Computed values

Within r2SCAN + Boltzmann transport with a constant mean free path, CdI2-type nickel ditelluride (structure optimized with r2SCAN) (remark: this method missed its lab check; without dispersion, so weakly bound layers or chains may lie too far apart; a component's sign depends on the scattering that is assumed) is found to have an ordinary Hall effect (OHE) coefficient in a weak a-axis magnetic field at 295 K (negative for electrons) of -2.73 ×10⁻¹⁰ m³/C, an ordinary weak-field Hall coefficient at 295 K with the field along the c axis (negative for electron-like carriers) of -2.56 ×10⁻¹⁰ m³/C and a direction-averaged ordinary low-field Hall coefficient R_H at 295 K (negative for electrons) of -2.67 ×10⁻¹⁰ m³/C.
tetragonal ScCu2 [I4/mmm] was studied in r2SCAN + Boltzmann transport with electron-phonon scattering (remark: this method missed its lab check on Hall coefficients for a constant mean free path), where its ordinary Hall effect (OHE) coefficient in a weak a-axis magnetic field at 295 K (negative for electrons) equals -2.23 ×10⁻¹⁰ m³/C, its ordinary weak-field Hall coefficient at 295 K with the field along the c axis (negative for electron-like carriers) equals 1.57 ×10⁻¹⁰ m³/C, its direction-averaged ordinary low-field Hall coefficient R_H at 295 K (negative for electrons) equals -0.964 ×10⁻¹⁰ m³/C and its lattice-scattering-limited Hall mobility at 295 K based on averages over directions equals 7.6 cm2/V·s.
hexagonal Lu3Ni8Al [P6_3/mmc] (structure optimized with r2SCAN) was studied in r2SCAN + Boltzmann transport with a constant relaxation time (remark: this method missed its lab check on Hall coefficients for a constant mean free path), where its ordinary Hall effect (OHE) coefficient in a weak a-axis magnetic field at 295 K (negative for electrons) equals -3.79 ×10⁻¹⁰ m³/C, its ordinary weak-field Hall coefficient at 295 K with the field along the c axis (negative for electron-like carriers) equals 11.0 ×10⁻¹⁰ m³/C and its direction-averaged ordinary low-field Hall coefficient R_H at 295 K (negative for electrons) equals 1.15 ×10⁻¹⁰ m³/C.
hexagonal LuPdSn [P-62m] (structure optimized with r2SCAN) was studied in PBEsol + Boltzmann transport with a constant mean free path (remark: the same calculation in r2SCAN missed its lab check; so anisotropic that a polycrystal's value can lie far from the mean), where its ordinary Hall effect (OHE) coefficient in a weak a-axis magnetic field at 295 K (negative for electrons) equals 0.988 ×10⁻¹⁰ m³/C, its ordinary weak-field Hall coefficient at 295 K with the field along the c axis (negative for electron-like carriers) equals 22.3 ×10⁻¹⁰ m³/C and its direction-averaged ordinary low-field Hall coefficient R_H at 295 K (negative for electrons) equals 8.08 ×10⁻¹⁰ m³/C.
Within PBEsol + Boltzmann transport with a constant mean free path, rock-salt scandium antimonide (structure optimized with r2SCAN) (remark: the same calculation in r2SCAN missed its lab check; without dispersion, so weakly bound layers or chains may lie too far apart; the mean Hall coefficient's sign depends on the scattering that is assumed) is found to have an ordinary R_H (295 K, B → 0) of -4.50 ×10⁻¹⁰ m³/C.
Within r2SCAN + Boltzmann transport with electron-phonon scattering, hexagonal Al3Ir [P6_3/mmc] (remark: this method missed its lab check on Hall coefficients for a constant mean free path) is found to have an ordinary Hall effect (OHE) coefficient in a weak a-axis magnetic field at 295 K (negative for electrons) of 22.9 ×10⁻¹⁰ m³/C, an ordinary weak-field Hall coefficient at 295 K with the field along the c axis (negative for electron-like carriers) of 33.0 ×10⁻¹⁰ m³/C, a direction-averaged ordinary low-field Hall coefficient R_H at 295 K (negative for electrons) of 26.3 ×10⁻¹⁰ m³/C and a lattice-scattering-limited Hall mobility at 295 K based on averages over directions of 100 cm2/V·s.
LaRu3Si2 [P6/mmm] (r2SCAN structure) was studied in HSE06 + Boltzmann transport with a constant mean free path (remark: the same calculation in r2SCAN missed its lab check; the mean Hall coefficient's sign depends on the scattering that is assumed; so anisotropic that a polycrystal's value can lie far from the mean), where its ordinary Hall effect (OHE) coefficient in a weak a-axis magnetic field at 295 K (negative for electrons) equals 1.44 ×10⁻¹⁰ m³/C, its ordinary weak-field Hall coefficient at 295 K with the field along the c axis (negative for electron-like carriers) equals -15.4 ×10⁻¹⁰ m³/C and its direction-averaged ordinary low-field Hall coefficient R_H at 295 K (negative for electrons) equals -4.18 ×10⁻¹⁰ m³/C.
Within HSE06 + Boltzmann transport with a constant relaxation time, tetragonal La2Cu2In [P4/mbm] (structure optimized with r2SCAN) (remark: the same calculation in r2SCAN missed its lab check on Hall coefficients for a constant mean free path; the mean Hall coefficient's sign depends on the scattering that is assumed) is found to have an ordinary Hall effect (OHE) coefficient in a weak a-axis magnetic field at 295 K (negative for electrons) of -1.56 ×10⁻¹⁰ m³/C, an ordinary weak-field Hall coefficient at 295 K with the field along the c axis (negative for electron-like carriers) of 0.430 ×10⁻¹⁰ m³/C and a direction-averaged ordinary low-field Hall coefficient R_H at 295 K (negative for electrons) of -0.894 ×10⁻¹⁰ m³/C.
Within LAK + Boltzmann transport with a constant mean free path, orthorhombic lanthanum nickel carbide [Amm2] (relaxed using the r2SCAN functional, a the shortest axis and c the longest) (remark: the same calculation in r2SCAN missed its lab check; a component's sign depends on the scattering that is assumed; so anisotropic that a polycrystal's value can lie far from the mean) is found to have an ordinary Hall effect (OHE) coefficient in a weak a-axis magnetic field at 295 K (negative for electrons) of 4.77 ×10⁻¹⁰ m³/C, a weak-field ordinary Hall coefficient at 295 K with the magnetic field along the b axis of -1.54 ×10⁻¹⁰ m³/C, an ordinary weak-field Hall coefficient at 295 K with the field along the c axis (negative for electron-like carriers) of -0.633 ×10⁻¹⁰ m³/C and a direction-averaged ordinary low-field Hall coefficient R_H at 295 K (negative for electrons) of 0.868 ×10⁻¹⁰ m³/C.
Within PBEsol + Boltzmann transport with a constant relaxation time, SrNi2P2 [I4/mmm] (r2SCAN structure) (remark: the same calculation in r2SCAN missed its lab check on Hall coefficients for a constant mean free path; a component's sign depends on the scattering that is assumed; so anisotropic that a polycrystal's value can lie far from the mean) is found to have an ordinary Hall effect (OHE) coefficient in a weak a-axis magnetic field at 295 K (negative for electrons) of 0.299 ×10⁻¹⁰ m³/C, an ordinary weak-field Hall coefficient at 295 K with the field along the c axis (negative for electron-like carriers) of -0.258 ×10⁻¹⁰ m³/C and a direction-averaged ordinary low-field Hall coefficient R_H at 295 K (negative for electrons) of 0.113 ×10⁻¹⁰ m³/C.
hexagonal ZrAuGa [P-6m2] (structure optimized with r2SCAN) was studied in PBEsol + Boltzmann transport with a constant relaxation time (remark: the same calculation in r2SCAN missed its lab check on Hall coefficients for a constant mean free path; the mean Hall coefficient's sign depends on the scattering that is assumed), where its ordinary Hall effect (OHE) coefficient in a weak a-axis magnetic field at 295 K (negative for electrons) equals 13.6 ×10⁻¹⁰ m³/C, its ordinary weak-field Hall coefficient at 295 K with the field along the c axis (negative for electron-like carriers) equals 35.1 ×10⁻¹⁰ m³/C and its direction-averaged ordinary low-field Hall coefficient R_H at 295 K (negative for electrons) equals 20.7 ×10⁻¹⁰ m³/C.
Ta5Ge3 [I4/mcm] (r2SCAN structure) was studied in HSE06 + Boltzmann transport with a constant relaxation time (remark: the same calculation in r2SCAN missed its lab check on Hall coefficients for a constant mean free path; the mean Hall coefficient's sign depends on the scattering that is assumed), where its ordinary Hall effect (OHE) coefficient in a weak a-axis magnetic field at 295 K (negative for electrons) equals -7.12 ×10⁻¹⁰ m³/C, its ordinary weak-field Hall coefficient at 295 K with the field along the c axis (negative for electron-like carriers) equals 24.4 ×10⁻¹⁰ m³/C and its direction-averaged ordinary low-field Hall coefficient R_H at 295 K (negative for electrons) equals 3.40 ×10⁻¹⁰ m³/C.
TiP-type zirconium monophosphide (structure optimized with r2SCAN) was studied in r2SCAN + spin-orbit coupling + Boltzmann transport with a constant relaxation time (remark: the same calculation in r2SCAN missed its lab check on Hall coefficients for a constant mean free path), where its ordinary Hall effect (OHE) coefficient in a weak a-axis magnetic field at 295 K (negative for electrons) equals -17.0 ×10⁻¹⁰ m³/C, its ordinary weak-field Hall coefficient at 295 K with the field along the c axis (negative for electron-like carriers) equals -5.12 ×10⁻¹⁰ m³/C and its direction-averaged ordinary low-field Hall coefficient R_H at 295 K (negative for electrons) equals -13.1 ×10⁻¹⁰ m³/C.
Within HSE06 + Boltzmann transport with a constant relaxation time, BaAg [Pnma] (r2SCAN structure, axes b < c < a) (remark: the same calculation in r2SCAN missed its lab check on Hall coefficients for a constant mean free path; the mean Hall coefficient's sign depends on the scattering that is assumed) is found to have an ordinary Hall effect (OHE) coefficient in a weak a-axis magnetic field at 295 K (negative for electrons) of 5.06 ×10⁻¹⁰ m³/C, a weak-field ordinary Hall coefficient at 295 K with the magnetic field along the b axis of -10.2 ×10⁻¹⁰ m³/C, an ordinary weak-field Hall coefficient at 295 K with the field along the c axis (negative for electron-like carriers) of 6.29 ×10⁻¹⁰ m³/C and a direction-averaged ordinary low-field Hall coefficient R_H at 295 K (negative for electrons) of 0.398 ×10⁻¹⁰ m³/C.
orthorhombic LuNiGe3 [Cmmm] (crystal structure from r2SCAN, cell edges c, a, b in order of increasing length) was studied in HSE06 + Boltzmann transport with a constant mean free path (remark: the same calculation in r2SCAN missed its lab check; a component's sign depends on the scattering that is assumed; so anisotropic that a polycrystal's value can lie far from the mean), where its ordinary Hall effect (OHE) coefficient in a weak a-axis magnetic field at 295 K (negative for electrons) equals -0.681 ×10⁻¹⁰ m³/C, its weak-field ordinary Hall coefficient at 295 K with the magnetic field along the b axis equals 4.66 ×10⁻¹⁰ m³/C, its ordinary weak-field Hall coefficient at 295 K with the field along the c axis (negative for electron-like carriers) equals -2.70 ×10⁻¹⁰ m³/C and its direction-averaged ordinary low-field Hall coefficient R_H at 295 K (negative for electrons) equals 0.426 ×10⁻¹⁰ m³/C.
cubic Nb3Ni2Si [Fd-3m] (structure optimized with r2SCAN) was studied in PBEsol + Boltzmann transport with a constant mean free path (remark: the same calculation in r2SCAN missed its lab check; may not be converged), where its ordinary R_H (295 K, B → 0) equals -6.17 ×10⁻¹⁰ m³/C.